r2SCAN+rVV10 gives KBaBi [P63/mmc] an energy of formation of -0.9 eV per atom.
DFT-r2SCAN gives HfCuSiAs [P4/nmm] an electrons per atom (filled shells, Hf 5d) of 3.2, a band centre from the Fermi level (filled shells, Hf 5d) of -3.40 eV, an electrons per atom (filled shells, Cu 3d) of 9.7, a band centre from the Fermi level (filled shells, Cu 3d) of -3.75 eV, an electrons per atom (filled shells, Si 3p) of 2.8 and a band centre from the Fermi level (filled shells, Si 3p) of -4.00 eV.